diamond cubic Si (Fd-3m), Al on Si's site next to B on Si's site, charge -1, spin 1/2, about C3v symmetry, nucleus: Si with 1 B at 2.04 Å and 3 Si at 2.39 to 2.40 Å, 2.04 Å from the atom with the most spin, mean of 3 alike
functional: PBEsol on HSE06 geometries
remark: probably depends on the cell's size
Voronoi spin population of the atom: 0.015 electrons

α-quartz SiO2 (P3221), Ir_Si, charge +2, spin 1/2, about C2 symmetry, nucleus: Si with 4 O at 1.58 to 1.74 Å, 3.2 Å from the atom with the most spin, mean of 2 alike
functional: PBEsol on HSE06 geometries
Voronoi spin population of the atom: 0.004 electrons

β-Si3N4 (P63/m), Ti_Si, charge -1, spin 1/2, about Cs symmetry, nucleus: Si with 4 N at 1.68 to 1.76 Å, 3.0 Å from the atom with the most spin, mean of 2 alike
functional: hybrid DFT (HSE06)
Voronoi spin population of the atom: 0.013 electrons
site-projected net spin of s character (PAW sphere): 0.002 electrons
p-orbital spin population in the atom's PAW sphere: 0.001 electrons
integrated d spin density inside the atomic PAW sphere: 0.003 electrons

4H-SiC, B_C, 4H polytype, charge 0, spin 1/2, on the quasi-cubic site of C, about C1 symmetry, nucleus: Si with 4 C at 1.88 to 1.90 Å, 4.77 Å from the atom with the most spin, mean of 2 alike
functional: PBEsol on HSE06 geometries
Voronoi spin population of the atom: 0.013 electrons

m-HfO2, F_O, charge 0, spin 1/2, on the O site with 3 Hf at a mean 2.08 Å, about C1 symmetry, nucleus: Hf with 7 O at 2.04 to 2.25 Å, 3.53 Å from the atom with the most spin
functional: hybrid DFT (HSE06)
Voronoi spin population of the atom: 0.011 electrons
integrated d spin density inside the atomic PAW sphere: 0.010 electrons

zinc-blende SiGe (F-43m), vacancy of Ge next to interstitial F, an ordered alloy, charge -2, spin 1/2, about Cs symmetry, nucleus: Ge with 3 Si at 2.39 to 2.45 Å, with the most spin, mean of 2 alike
functional: r²SCAN on HSE06 geometries
Voronoi spin population of the atom: 0.205 electrons

InGaZnO4 (P2/m), Sn_Ga–F_i center, Ga and Zn ordered in rows, charge +1, spin 1/2, about Cs symmetry, nucleus: Sn with 5 O at 2.01 to 2.11 Å and 1 F at 2.07 Å, part of the defect, 4.28 Å from the atom with the most spin
functional: r²SCAN on HSE06 geometries
Voronoi spin population of the atom: 0.000 electrons

cubic In2O3, Cr_In, charge +1, spin 1, on the In site with 6 O at a mean 2.19 Å, about C2 symmetry, nucleus: In with 6 O at 2.13 to 2.26 Å, 3.33 Å from the atom with the most spin, mean of 2 alike
functional: PBEsol on HSE06 geometries
Voronoi spin population of the atom: 0.008 electrons